monoclinic TiFe₂O₄ (No. 15) | r2SCAN | magnetic ordering (Curie) temperature: 112 K | mean-field transition temperature TMF: 186 K | Curie–Weiss temperature: -150 K | spin wave (SW) bandwidth WSW: 38 meV; vs measured: TiFe2O4 (spinel, Fd-3m): Curie temperature = 142 K